Calculated properties

When the (010) face of BeInSiN₃ (Cc, No. 9) is calculated with r2SCAN meta-GGA, the ionisation energy is 5.7 eV.

When Ba₃Sr₃CuSb₂ (P6̄2m, No. 189) is calculated with revTPSS, the net spin moment is 0.0 Bohr magnetons per atom.

When Ac₂FeAlO₆ (R3̄, No. 148) is calculated with r²SCAN+U, the calculated density is 8.69 g cm⁻³ and the E_compound − E_competing phases is 13 meV per atom.

We ran r²SCAN+U on Fe₈SiO₃(PO₄)(P₂O₇)₃ (P1, No. 1) and found that its shear modulus is 56 GPa and its modulus of elasticity in tension is 145 GPa.

We ran r²SCAN+rVV10 on the (112) surface of AcSi2 (I41/amd) and found that its work function φ is 3.5 eV.

When Sn(PO₄)F (C2/c, No. 15) is calculated with r2SCAN meta-GGA, the bulk modulus B0 is 71 GPa.

When MgAs₂O₆ (P4₂/mnm, No. 136) is calculated with r2SCAN meta-GGA, the calculated density is 5.31 g cm⁻³ and the cohesion energy is 4.38 eV atom⁻¹.

When hexagonal GaS is calculated with r²SCAN+rVV10, the bulk modulus B0 is 35 GPa. When it is measured, the bulk modulus is 37 GPa.

When the (20-25) surface of Ti2MnCo3 (R-3m) is calculated with r2SCAN meta-GGA, the γ_surf is 2.5 J/m².

When the (0001) face of Hf₃C₂As₂ (P3̄m1, No. 164) is calculated with r2SCAN meta-GGA, the γ_surf is 0.2 J/m².

We ran r2SCAN meta-GGA on Cd₃ZnO₄ (Pmn2₁, No. 31) and found that its net spin moment is 0.0 Bohr magnetons per atom.

We ran HSE06, as a correction to r²SCAN+rVV10 on the (0001) face of Cd(OH)F (P3̄m1, No. 164) and found that its IP_HSE06 is 9.17 eV and its EA (HSE06, most stable surface) is 5.16 eV.

We ran r²SCAN+U+rVV10 on the (010) face of Fe(NO₃)₂ (P2₁/c, No. 14) and found that its γ_surf is 0.4 J/m².

We ran r2SCAN meta-GGA on WTcCo₂B₂ (Pmc2₁, No. 26) and found that its heat of formation is -0.3 eV atom⁻¹.

When Hf5O9S (P21/c) is calculated with r2SCAN meta-GGA, the heat of formation is -3.6 eV atom⁻¹.

We ran r²SCAN+rVV10 on La5Sb4Te3 (I4/mmm) and found that its net spin moment is 0.0 Bohr magnetons per atom.